PBE+D3(BJ) predicts that β-silicon nitride (started as P63/m) (remark: doubtful: it includes the strain energy of another functional's geometry) has a total energy with respect to the I-43d structure of -74.29 meV/atom.